When orthorhombic ordered TiGa0.5Al0.5 (space group No. 47) is calculated with RPBE (remark: doubtful: it includes the strain energy of another functional's geometry), the formation energy is -0.42 eV/atom.

When orthorhombic GaAl3Sb2As2 (space group No. 35) is calculated with r²SCAN, the formation energy is -0.39 eV/atom.

We ran PBEsol on orthorhombic ordered CdSe0.75Te0.25 (space group No. 25) and found that its formation energy is -0.51 eV/atom.

We ran PBEsol on cubic Mg3As2P4 (space group No. 215) and found that its formation energy is -0.09 eV/atom.

We ran revTPSS on monoclinic Ti2ZrHfO8 (space group No. 6) (remark: doubtful: it includes the strain energy of another functional's geometry) and found that its formation energy is -3.20 eV/atom.

When wurtzite-derived magnesium germanium nitride is calculated with PBE+D3 (remark: doubtful: it includes the strain energy of another functional's geometry), the formation energy is -0.64 eV/atom.

We ran PBEsol on cubic WMoNa4O8 (space group No. 216) and found that its formation energy is -2.15 eV/atom.

We ran PBE on IrNiSi2 (space group Pmc21) and found that its formation energy is -0.60 eV/atom.

As measured, InI (Cmcm) has a formation enthalpy of -27.8 kcal/mol (298 K). We ran PBEsol on InI (space group Cmcm) and found that its formation energy is -0.59 eV/atom.

We ran r2SCAN+rVV10 on rhombohedral Al2ScYO6 (space group No. 146) and found that its formation energy is -3.51 eV/atom.

We ran PBE+D3(BJ) on an isolated sheet of orthorhombic antimony telluride (space group No. 62) (1L) and found that its formation energy is 0.05 eV/atom.

When HgSe (sphalerite, F-43m) is measured, the formation enthalpy is -58.6 kJ/mol, or -0.304 eV/atom. We ran PBEsol on trigonal mercury selenide (space group No. 154) (remark: doubtful: it includes the strain energy of another functional's geometry) and found that its formation energy is -0.15 eV/atom.

Experimentally, LiTaO3 (R3c) has a formation enthalpy of -1419.2 kJ/mol (hexagonal, 298 K). When ferroelectric LiTaO3 (space group R3c) is calculated with r²SCAN, the formation energy is -2.95 eV/atom.

We ran LDA on monoclinic Zn4Mg3O7 (space group No. 8) and found that its formation energy is -2.25 eV/atom.

We ran PBE on rhombohedral HfSnGe2 (space group No. 160) and found that its formation energy is 0.25 eV/atom.

When orthorhombic PtPdSi2 (space group No. 26) is calculated with PBE (remark: doubtful: it includes the strain energy of another functional's geometry), the formation energy is -0.57 eV/atom.

When orthorhombic NbTa2TiC4 (space group No. 65) is calculated with PBEsol, the formation energy is -0.76 eV/atom.

When ScInAlGaO6 (space group R3) is calculated with LDA (remark: doubtful: it includes the strain energy of another functional's geometry), the formation energy is -2.81 eV/atom.

We ran PBE on tetragonal AlZnMn2 (space group No. 123) and found that its formation energy is -0.11 eV/atom.

When monoclinic Ga5InAs6 (space group No. 8) is calculated with LDA (remark: doubtful: it includes the strain energy of another functional's geometry), the formation energy is -0.26 eV/atom.

We ran PET-MAD-S 1.6 (machine-learned potential) on orthorhombic ordered Hf0.25Ti0.75 (space group No. 47) and found that its formation energy is 0.10 eV/atom.

When trigonal vanadium diselenide (space group No. 164) is calculated with PET-OMat-S (machine-learned potential) (remark: not the ground state; doubtful: it includes the strain energy of another functional's geometry), the formation energy is -0.67 eV/atom.

When trigonal NiCo2Al6 (space group No. 162) is calculated with AM05 (remark: doubtful: it includes the strain energy of another functional's geometry), the formation energy is -0.23 eV/atom.

When an isolated sheet of ReMoSe2S2 is calculated with PBEsol, the formation energy is -0.54 eV/atom.

We ran PBE on rhombohedral GaInS3 (space group No. 155) (remark: doubtful: it includes the strain energy of another functional's geometry) and found that its formation energy is -0.50 eV/atom.

Measurements on Ge2Sb2Te5 (layered tetradymite-like, P-3m1) find a formation enthalpy of -96.16 kJ/mol (298 K, silver-saturated, extrapolated from 455-505 K, EMF of galvanic cells). We ran PBE on Ge2Sb2Te5 (space group Cm) and found that its formation energy is -0.07 eV/atom.

When monoclinic Bi2Sn2Ni3 (space group No. 12) is calculated with r²SCAN (remark: doubtful: it includes the strain energy of another functional's geometry), the formation energy is 0.00 eV/atom.

We ran BLYP on orthorhombic PtRu2 (space group No. 71) (remark: doubtful: it includes the strain energy of another functional's geometry) and found that its formation energy is 0.05 eV/atom.

We ran RPBE on a sheet of Hf4Zr2Se7S5 (remark: doubtful: it includes the strain energy of another functional's geometry) and found that its formation energy is -1.39 eV/atom.

When an isolated sheet of hexagonal In2Zn2S5 (space group No. 186) (1L) is calculated with PBE+D3(BJ), the formation energy is -0.61 eV/atom.

When rhombohedral Ag6Au (space group No. 148) is calculated with PET-OMat-S (machine-learned potential), the formation energy is -0.03 eV/atom.

When Sn2Ge5Si (space group P3m1) is calculated with r²SCAN, the formation energy is 0.08 eV/atom.